r²SCAN run on SrCoRuO5 (C2/c), (110) surface finished: surface energy γ = 0.95 J m-2
r²SCAN run on FePSc (Pnma, No. 62) finished: bulk modulus = 133 GPa